Simulation summary

[GW (G₀W₀@r2SCAN)] PON in Pca2₁, No. 29: computed band gap = 7.36 eV
[r²SCAN] Lu₂PdSi₃ in Pmma, No. 51: bulk modulus = 114 GPa
[anisotropic Eliashberg theory in r2SCAN] Ca₂Tc₆Zn₇ in P31m, No. 157, spin-orbit: if heavy: superconducting temperature by anisotropic Eliashberg theory in r2SCAN, with any correction for spin-orbit coupling = 0.4 K
[r2SCAN with the coupling to phonons] LiTb₃Ir₂ in P-3m1, No. 164: Sommerfeld coefficient γ in r2SCAN = 7.22 mJ/(mol K²)